Calculated properties

## Pca2_1 Hf₀.₅Zr₀.₅O₂ (011) slab in vacuum (8 cation layers), polar axis c, Hf and Zr in alternate planes, 1×2 cell, with 1 × (O²⁻ added on the positive face and O²⁻ taken off on the negative face) per 75 Å² cell
r²SCAN+rVV10 results
remark: not checked against measurements
average bond length d_avg of O coordinated to 2 metal atoms at the surface with positive polarization charge: 2.02 Å
mean QTAIM charge of O with 2 nearest-neighbour cations at the polarisation's positive face: -1.29 e
average bond length d_avg of O coordinated to 3 metal atoms at the surface with positive polarization charge: 2.14 Å
mean QTAIM charge of O with 3 nearest-neighbour cations at the polarisation's positive face: -1.31 e